At the PBEsol on HSE06 geometries level, Al on Hf's site next to Y on Hf's site in HfO2 (space group Pca21) (charge -1, spin 1/2, about C1 symmetry, nucleus: Al with 6 O at 1.90 to 2.04 Å, part of the defect, 1.9 Å from the atom with the most spin) (remark: this charge is never the stable one; the electron may be partly the host's own) shows a quadrupole coupling constant CQ(²⁷Al) of -4.90 MHz and an integrated spin magnetization in the atom's Voronoi volume of -0.007 electrons. According to transition-state theory with Eckart tunneling on PW6B95-D3(BJ)//ωB97X-D3(BJ), the gas-phase protolysis VCl4 + H2O2 → V(OOH)Cl3 + HCl (remark: the same calculation in ωB97M-V missed its lab check on rates) has a log10 of the high-pressure-limit rate constant (cm³ molecule⁻¹ s⁻¹) at 100 °C of -17.5, a log10 of the high-pressure-limit rate constant (cm³ molecule⁻¹ s⁻¹) at 200 °C of -16.8, a log10 of the high-pressure-limit rate constant (cm³ molecule⁻¹ s⁻¹) at 300 °C of -16.3 and a log10 of the high-pressure-limit rate constant (cm³ molecule⁻¹ s⁻¹) at 400 °C of -15.9. According to r²SCAN+rVV10, the band of the Ge-H stretch of GeH bonded to Ge and two Si (one mode per cell) at the reacting site before the step Br* + H* → HBr(g) (at the two atoms of one dimer (Ge-Br and Ge-H)) on otherwise H-passivated Si(001)-(2×1) surface (cell covering 2.4 square nanometres) has a wave number (harmonic) of 2087 cm⁻¹, a band position with Morse anharmonic correction of 2007 cm⁻¹ and a vibrational wavenumber in the harmonic approximation with hydrogen exchanged for deuterium of 1486 cm⁻¹. According to rev-vdW-DF2, SiH₃SiHSiH₃/TaSi₂(10-12) (Si termination, CH₃O precoverage 7.9 nm⁻²) (1.53 nm² of surface per periodic cell) (remark: the surface itself rearranges; the layer rearranges into a lower form than its reference; the layer has a lower arrangement that the search missed; the search may have missed a lower arrangement of the layer; may include a further rebuilding of the surface) has a net atoms-in-molecules (AIM) charge of the adsorbate of -0.70 e, a Δφ on adsorption of 0.37 eV and a harmonic ν_max of the adsorbate of 2126 cm⁻¹. According to HSE06 ΔSCF on r²SCAN geometries, a zirconium–fluorine defect pair (Zr_La–F_O) in hexagonal lanthanum(III) oxide (charge +2, on the O site with 6 La at 2.73 Å, atom: Zr with 5 O at 2.04 to 2.17 Å, part of the defect) (remark: such values missed their lab check, which had only other elements) has a Zr 3d core-level binding energy shift relative to substitutional Zr on the La site in charge state +1 of 0.03 eV. At the GGA-PBEsol level, the band of the Si-O stretch of OH bonded to Si (mixed with the motion of the slab's own bonds; bend of OH bonded to Si; 5 modes per cell) at the reacting site before the step O-Hf(C5H5)(OH)2* + H2O → O-Hf(OH)3* + CpH (earlier: HfCp(NMe2)3 binds at O-H and loses NMe2 as HNMe2, then H2O replaces the grafted group's NMe2 with OH, releasing HNMe2 (twice)) on Q³ α-cristobalite SiO₂(101) surface (4.9 SiOH nm⁻²) (cell covering 1.6 square nanometres) shows an avg. bond length (stretching bonds) of 1.634 Å. At the HSE06-D3(BJ)//r²SCAN+rVV10 level, the etch step *TiF2 + HF(g) → *TiF2-F + H (on 1 F) (HF splitting its H-F bond; once the site has reacted with 2 HF) on bare TiO₂ anatase (001) (simulation cell with a 1.28 nm² cross-section parallel to the surface) (remark: not checked against measurements; the surface is metastable, as it has a lower form) shows an E_ads before reaction (negative = bound) of -0.72 eV. According to DD-PBE0 on HSE06 geometries, a nitrogen–calcium defect pair (N_O–Ca_Y) in cubic yttrium(III) oxide (charge -1, spin 1/2, on the Y site with 6 O at a mean 2.28 Å, about C1 symmetry, nucleus: Y with 1 N at 2.27 Å and 5 O at 2.27 to 2.33 Å, 2.27 Å from the atom with the most spin) (remark: the isotropic part lacks core polarization) has an isotropic hyperfine constant a of yttrium-89 of 8.95 MHz and an anisotropic ⁸⁹Y hyperfine parameter b (A∥ = a + 2b) of -0.35 MHz. At the dielectric-dependent r²SCAN hybrid on r²SCAN geometries level, As-core undissociated 60° dislocation with Ge on the Ga site, in cubic GaAs (gallium(III) arsenide) (space group F-43m, No. 216) (Burgers vector 1/2⟨110⟩, line along ⟨110⟩, glide plane (111), core structure: glide set, with a 5/7 ring and a single period, one defect per 16.0 Å of line) (remark: the same calculation in r2SCAN missed its lab check in Si; includes the potential of a charged line, which depends on the cell) shows a defect–dislocation binding energy for q = +1, positive for attraction of 0.45 eV. According to RPBE ΔSCF on r²SCAN+rVV10 geometries, a surface Ti atom (bonded to 5 N, and to Cl of the adsorbate; 0.1 Å below the adsorbate-free surface's top heavy atom; one of 3 alike) beside reacted SiMeCl3 (split into CH3Cl2Si (on Ti) and Cl (on Ti)) on bare TiN(100) (coverage 0.86 per nm²) (remark: its lab check passed, but had no case like this; other products may be lower) has a titanium 2p3/2 core-electron binding energy shift (ΔCEBE) from the same level in the substrate of 0.20 eV. At the optB88-vdW//rev-vdW-DF2 level, the elementary step CH₃CH₂OH* → CH₃CH₂O* + H* on (CH₃)₃CN-covered Mo(110) with 2.9 preadsorbed (CH₃)₃CN per nm² (1.75 nm² of surface per periodic cell) (remark: the same calculation in rev-vdW-DF2 missed its lab check on clean surfaces' barriers; the clean surface's cell may differ in width) shows a transition-state energy relative to that on the clean surface, both referenced to the gas phase of 0.37 eV. According to PBEsol on r²SCAN+rVV10 geometries, a free-standing (010) film of 10 cation layers cut from θ (C2/m) Al2O3 (indexed on a 11.8 × 2.9 × 5.6 Å cell, with 6 H2O taken up on each face per 64 Å² cell) (remark: not checked against measurements) has a 0 K formation energy E_f relative to bulk corundum (R-3c) and H₂O(g) of 13.2 meV per cation and a bulk polymorph energy of the parent structure relative to α (corundum, R-3c) of 94.7 meV per cation. According to DD-PBE0 on HSE06 geometries, a germanium–aluminum defect pair (Ge_Zr–Al_Zr) in monoclinic zirconium oxide (0 charge state, S = 1/2, symmetry close to C1) (remark: a lower, rearranged state exists) has a total aluminum spin population of -0.01 electrons, a total germanium spin population of -0.01 electrons, a total oxygen spin population of 1.02 electrons and a total zirconium spin population of -0.01 electrons. At the r²SCAN+rVV10 level, iridium on the cadmium site (Ir_Cd) in hexagonal cadmium(II) selenide (remark: this charge state isn't settled) shows a net atomic charge of Ir from Bader analysis, defect charge state +1 of 0.31 e. At the PBEsol on HSE06 geometries level, a phosphorus–iron defect pair (P_N–Fe_Ga) in hexagonal gallium(III) nitride (charge +1, spin 2, about C3v symmetry, nucleus: Ga with 4 N at 1.94 to 1.99 Å, 4.76 Å from the atom with the most spin) (remark: may be spin-contaminated) shows a ⁶⁹Ga quadrupolar coupling constant CQ of 10.8 MHz and an integrated spin magnetization in the atom's Voronoi volume of 0.001 electrons. According to rev-vdW-DF2, the Ru(acac)3 adsorbate on the (0001) face of Ru bearing an adlayer of 15.7 silicon atoms per square nanometer (1.59 nm² cell, acac: acetylacetonate) (remark: the search may have missed a lower arrangement of the layer) has a closest O(ads)–Si(surf) contact of 1.76 Å. At the PBEsol (partly with r²SCAN force constants) + T-matrix level, indium on the carbon site (In_C) in 4H-carborundum (4H polytype, hexagonal carbon site, q = +2, 3 unpaired spins) (remark: not checked against measurements; the defect's scattering is probably a little low; a charged defect's resonance can depend on the cell's size; leaves out scattering by the defect's spin or reorientation; from a small supercell, whose images affect the defect strongly) shows a frequency of the lowest phonon-scattering resonance, sharp or broad, determined from scattering phase shifts of 2.7 THz. According to harmonic transition-state theory on optB88-vdW//rev-vdW-DF2, the reaction Hf(MeCp)N* + H* → HfN* + MeCpH* on Hf/N-terminated HfN(100) (MeCpH: 1-methylcyclopentadiene) (remark: the same calculation in rev-vdW-DF2 missed its lab check on barriers; close to its periodic image, so may depend on the cell's size; the path's real top is probably higher; only an estimate, as no saddle converged) has a lg(kf/s⁻¹) at 200 °C, site-normalised, unit coverages of -7.6, a lg(kf/s⁻¹) at 300 °C, site-normalised, unit coverages of -4.1, a lg(kf/s⁻¹) at 400 °C, site-normalised, unit coverages of -1.6 and a log10 of the site-normalized backward rate constant in s⁻¹ at unit coverages, 300 °C of 7.9. At the HISS level, missing O atom near the interface of a HfO₂ film on Ge(001) (1.2 Å into the amorphous HfO2 from interface 1, the upper (001) face of Ge against HfO2, at a site bonded to 1 Ge + 1 Hf, Fermi level at the VBM of Ge, against O2 molecules) (remark: one site in one model; not checked against measurements) shows an E_form(q = 0) of 3.00 eV. According to HISS, a vacancy–hafnium defect pair (V_N–Hf_Al) in 2H-aluminium nitride (N↑ − N↓ equivalent to 1 μB at q = -1 and 0 μB at q = -2) (remark: such values missed their lab check) has a PL band width W(0 K) for hole capture by the -2 state of 0.52 eV. According to r²SCAN, a tungsten–carbon defect pair (W_Hf–C_O) in HfZrO₄ (hafnium zirconate) (space group Pc, No. 7) (-2 charge state, polar o-phase, Hf and Zr ordered on alternate (001) planes, O site with O–Hf = 2.13–2.25 Å (×2) and O–Zr = 2.13–2.26 Å (×2)) (remark: such values missed their lab check, which had only other elements; the frozen core may make Hf's shifts 10 to 20% too large) has an initial-state Hf 4f core-level binding energy shift relative to the pristine crystal for an atom 2.6 Å from the defect center of -0.57 eV and an initial-state Hf 4f core-level binding energy shift relative to the pristine crystal for an atom 3.8 Å from the defect center of -0.51 eV. At the GGA-PBEsol level, an adsorbed Pd monomer at a type-B step (triangular microfacet) on Pt(111) shows a relative energy of the lower-edge step site (terrace = 0) of -0.716 eV. According to HSE06-D3(BJ)//r²SCAN+rVV10, the etch step (*N)SiF3 + HCl(g) → *NH + SiClF3(g) (HCl breaking the last Si-N back bond; once the site has reacted with 2 HF) on amorphous Si₃N₄ functionalized with NH₂ (4.3/nm²) and NH (4.3/nm²) (surface Si with pre-reaction bonds to F of 1.57, 1.58 and 1.59 Å and to N of 1.68 Å, of which the 1.68 Å one breaks, lateral cell area 1.16 nm²) (remark: r2SCAN+rVV10 missed its lab check on barriers; a higher saddle may lie on the way; its edge-sharing tetrahedra may be unusually reactive; one patch of a glass that a learned potential made; one site of one small amorphous model; the reference surface relaxed to a lower form; the surface is metastable, as it has a lower form) has a barrier height relative to the separated reactants of 2.19 eV and a reverse activation energy relative to the adsorbed products of 2.25 eV. According to r²SCAN, a vacant O site near the interface of orthorhombic-phase HfO₂(100) on amorphous SiO₂ (0.7 Å into the orthorhombic HfO2 from interface 1, at a site bonded to 2 Hf, Fermi level at the VBM of orthorhombic HfO2, against O2 molecules) (remark: one site in one model; a lower state of another sort isn't counted; not checked against measurements) has an E_form(q = +2) of -0.91 eV. At the LC-ωPBE-D3(BJ)/SMD//B3LYP-D4 level, the aqueous cleavage of the W-O bond of WO2(OH)-OWO2OH (a cluster model of WO3) by H3PO4 (no further explicit waters, etchant at 1 mol/L, a path on which the metal first binds the new group) (remark: this method missed its lab check; in ωB97M-V/SMD it lies below a neighboring minimum, so is no barrier from that side; includes the metal's uptake of water; the metal may hold too few waters; forms with a further bridge, which can be much lower, were left out) shows a Gibbs energy ΔG of the W–O bond-breaking transition state TS3 at 25 °C referenced to infinitely separated reactants of 3.0 kJ/mol. According to r²SCAN+rVV10, GaMe3 adsorbed on bare TiC(100) (coverage 0.82 per nm², reacted: split into GaC2H6 (on C) and CH3 (on C and Ti), 1 Ga-C bond opened) (remark: this method missed its lab check; other products may be lower) has an adsorption energy with surface reaction, referenced to the gas-phase molecule (exothermic negative) of -1.81 eV. At the r²SCAN molecular dynamics level, the recoil ejection of InF from the surface of OH-terminated a-InGaZnO₄, reconstructed, with 3.4 F/nm² substituted for OH (InF launched outward along the surface normal with 8.959 eV, all its atoms at one velocity, 4 In-O and 1 In-F surface bonds, In 1.99 Å below the highest atom, 1.16 nm² cell at 0 K, single run, the outgoing fragment being the kicked atoms with any ligands still hanging on, minus any that broke away) (remark: may be off, as the trajectory didn't conserve energy well; a learned potential made the glass) shows a drag-back force on the escaping fragment at 14.8 fs of 3.40 eV/Å, a drag-back force on the escaping fragment at 31.3 fs of 3.19 eV/Å, a drag-back force on the escaping fragment at 47.8 fs of 3.12 eV/Å, a drag-back force on the escaping fragment at 70.3 fs of 2.94 eV/Å, a drag-back force on the escaping fragment at 95.8 fs of 2.20 eV/Å and a drag-back force on the escaping fragment at 133.3 fs of 1.87 eV/Å. At the harmonic transition-state theory on rev-vdW-DF2 level, the reaction Rh(acac)(cod)* → Rh(acac)* + cod* on Rh(111) precovered with 23.5 B per nm² (1.57 nm² cell, acac: acetylacetonate, cod: 1,5-cyclooctadiene) (remark: this method missed its lab check on clean surfaces' barriers; the layer has a lower arrangement that the search missed; the barrier may be far too high, as the path may not begin at the reactant's lowest pose; the surface itself rearranges; the layer rearranges into a higher form than its reference, and a lower one may exist; the search may have missed a lower arrangement of the layer; the path may rise further; only an estimate, as no saddle converged; may be too fast, as any rise to the separated fragments isn't counted) shows a log10 of the reaction probability per gas-surface collision at 300 °C of 0.0. According to r²SCAN, interstitial S in TiAlN2 (space group I41/amd) (another low site, S takes a site of N and pushes that atom out, S next to 3 Al and 3 Ti and 3 N, host N displaced off the lattice sites, 0.07 Å from the nearest ideal N site) (remark: not checked against measurements; the small cell strains the interstitial, raising its energy) has an energy relative to r2SCAN's most stable site (S next to 3 Al, 3 Ti and 2 N, host N displaced off the lattice sites), without zero-point energy of 0.10 eV. According to r²SCAN+rVV10//rev-vdW-DF2, splitting of adsorbed CH into adsorbed carbon and adsorbed H on Al-terminated NiAl(100) (remark: not checked against measurements) has an energy of reaction with all species adsorbed separately of -0.22 eV. According to RPBE, the palladium vacancy defect at the (011)-oriented surface of MnP-type PdSi terminated by silicon atoms (without reconstruction, thermodynamically most stable termination) (remark: the same calculation in r2SCAN missed its lab check on pure metals' adatoms; its lowest form is Si vacancy plus Si on Pd's site; a lower path may exist; this ideal face wouldn't be stable in equilibrium) has a diffusion barrier Em along [100] of 0.99 eV, an activation energy for diffusion along [100] (formation + migration), stoichiometric crystal at 300 °C of 1.25 eV, an energy difference ΔE (saddle point minus unreconstructed defect) for the [100] migration path of 0.79 eV, a migration energy barrier transverse to [100] of 0.90 eV, an E_f + Em, diffusion ⊥ [100], stoichiometric, 300 °C of 1.15 eV and a height of the saddle point above the unreconstructed defect for motion across [100] of 0.69 eV. According to PBEsol on rescaled r²SCAN geometries, decohesion at a (100) layer of beryllium atoms substituting for copper in cubic Cu (copper) (space group Fm-3m, No. 225) (Be coverage 3.92 atoms nm⁻² or 1 per 4 primitive 1×1 cells, no net cell charge, cleavage through a 1.79 Å interlayer gap) (remark: the same calculation in r2SCAN missed its lab check) has a segregation energy per Be atom from the bulk to the relaxed fracture surface (negative for an embrittler) of 0.07 eV and a relaxed (W_sep − W_sep,pure)/W_sep,pure of 1.2 %.